| formula | space group | case | theory | calculated E_gap [eV] | experimental value |
|---|---|---|---|---|---|
| trigonal Te | - | (0001) surface, 11.9 Å slab | GGA-PBEsol | 0.19 | bulk Te (P3121): band gap = 0.32 eV (300 K, direct) |
| CdO | - | (110) thin film, ca. 14 Å thick | HSE06@PBE | 1.02 | - |
| GeSiN2O | P21 | (001) surface, 4.8 Å slab | WC | 2.57 | - |
| wurtzite CdS | - | (11-20) surface, 6.2 Å slab | PBE0@PBE | 3.70 | bulk CdS (P63mc): band gap = 2.41 eV |